DFT results

compound & symmetry & system & method & result \\
\hline
Y$_{3}$AlO$_{6}$ & No. 36 & temperature: 300 & HSE06 hybrid DFT & lattice thermal conductivity (LTC) along the highest-LTC direction, HSE06-BTE, 300 K 5.88 W/(m·K); mean phonon thermal conductivity κ$_{ph}$ at 300 K for isotopically pure material (Boltzmann transport, HSE06) 4.56 W/(m·K); τ$_{4ph}$⁻¹/τ$_{tot}$⁻¹ for heat-carrying phonons at T = 300 K (HSE06, Boltzmann equation) 6.9 %; MFP below which phonons contribute 50% of κ$_{lat}$ at 300 K (HSE06, BTE) 35.8 nm; 300 K lattice thermal conductivity (LTC) along a from the Peierls–Boltzmann equation using HSE06 4.58 W/(m·K); κ$_{L}$ along b at 300 K (BTE, HSE06) 3.22 W/(m·K) \\
RbCu$_{2}$TaTe$_{4}$ & No. 40 & - & strained cells' stresses (r2SCAN+rVV10) & AMSET input longitudinal modulus 36 GPa \\
MgZnSi$_{2}$P$_{4}$ & No. 82 & - & r2SCANh & net magnetization 0.00 μB/atom \\
Ta7S12 & C2/m & - & r2SCAN+rVV10 & formation energy per atom -1.24 eV/atom \\